Calculations on the reaction O-H* + Si3H8 → O-SiH(SiH3)2* + H2 on a-SiO₂ slab with 4.1 surface OH per nm² (1.45 nm² supercell, gas pressure 10 Pa) with transition-state theory on r²SCAN+rVV10 (remark: not checked against measurements; one patch of a glass that a learned potential made; the slab has a lower form) yield a log10 of the prefactor of desorption of the gaseous product in s⁻¹ (250 °C) of 12.1 and a log10 of the rate constant of desorption of the gaseous product in s⁻¹ (250 °C) of 12.5.